## amorphous oxide with a metal composition of In:Ga:Zn = 1:1:4, Zn atom (bonded to 5 O; 2.49 Å from the defect) at interstitial H (charge -1; as a hydroxyl; nearest metals In at 2.4 Å, Zn at 2.5 Å, In at 2.6 Å, Zn at 2.6 Å and Ga at 3.5 Å)
HSE06 on r²SCAN geometries results
remark: such values missed their lab check; a learned potential made the glass; it may ionize in a larger cell; metals trap two of the electrons, and in HSE06 such forms are almost never as stable as charge +1
C_Q (e²qQ/h) of ⁶⁷Zn: 12.0 MHz

## amorphous InGaZnO₄ with a low mass density of 5.53 g cm⁻³, Zn atom (bonded to 4 O at 1.97 to 2.02 Å), sample 8, generated by quenching, no defect introduced
LAK on r²SCAN geometries results
remark: such values missed their lab check; a learned potential made the glass
C_Q (e²qQ/h) of ⁶⁷Zn: -18.4 MHz